First-principles data

At the r2SCAN+rVV10 level, Y2GeAt2 in R-3m shows a distance to the next valence band of 0.00 eV.

According to r2SCAN meta-GGA, Be₂F₇Li₂Rb in P2₁/c has a distance to the next valence band of 0.00 eV.

At the r2SCAN meta-GGA level, BaO₄SrZr in I4mm shows a distance to the next valence band of 0.10 eV.

According to r2SCAN meta-GGA, Al₃CaLiN₄ in I4₁/a has a distance to the next valence band of 0.00 eV.

At the r2SCAN meta-GGA level, BaGa₂O₆Si in C2/c shows a distance to the next valence band of 0.06 eV.

At the r2SCAN+rVV10 level, C19H10O3 in P-1 shows a distance to the next valence band of 0.28 eV.

According to r2SCAN+rVV10, AsBr₅Ca₄ in C2/m has a distance to the next valence band of 0.47 eV.

According to r2SCAN meta-GGA, AtO₆RhSr in P312 has a distance to the next valence band of 0.01 eV.

At the r2SCAN+rVV10 level, AcClS in P2₁/c shows a distance to the next valence band of 0.00 eV.

At the r2SCAN meta-GGA level, YSiO in R-3m shows a distance to the next valence band of 0.74 eV.

According to r2SCAN+rVV10, CdF₈H₂Pd in C2/m has a distance to the next valence band of 0.36 eV.

According to r2SCAN meta-GGA, Ga₅H₁₅Rb₈ in Fd3̄ has a distance to the next valence band of 0.00 eV.

According to r2SCAN+rVV10, FrLiTe₂Zn in I4̄m2 has a distance to the next valence band of 0.00 eV.

At the r2SCAN+rVV10 level, Cs2CeBr2Cl4 in I4/mmm shows a distance to the next valence band of 0.00 eV.

According to r2SCAN+rVV10, Cs2PdBr4 in P4/mmm has a distance to the next valence band of 0.00 eV.

According to r2SCAN+rVV10, DyHoNa₂Te₄ in P2/m has a distance to the next valence band of 0.01 eV.

According to r2SCAN meta-GGA, BaZn(SeO3)2 in P21/c has a distance to the next valence band of 0.00 eV.

According to r2SCAN meta-GGA, Cd(BF4)F in C2/c has a distance to the next valence band of 0.27 eV.

At the r2SCAN meta-GGA level, RhSbTe in P2₁3 shows a distance to the next valence band of 0.42 eV.

According to r2SCAN+rVV10, BaDy₂Te₄ in Pnma has a distance to the next valence band of 0.11 eV.

According to r2SCAN+rVV10, La2AgScSe5 in Cmc21 has a distance to the next valence band of 0.45 eV.

According to r2SCAN meta-GGA, CsK₂O₄Rh in I4̄2m has a distance to the next valence band of 0.12 eV.

According to r2SCAN meta-GGA, Ca₃MgO₈Si₂ in C2/c has a distance to the next valence band of 0.00 eV.

At the r2SCAN+rVV10 level, AuORb₃ in P6₃/mmc shows a distance to the next valence band of 0.26 eV.